Calculated properties

NiNbO4 in P2/c, (001) surface, 7.5 Å film by r2SCAN+rVV10 -> computed E<sub>g</sub> 0.41 eV
orthorhombic W<sub>2</sub>MoSi<sub>6</sub> in C222 by HSEsol -> computed E<sub>g</sub> 0.36 eV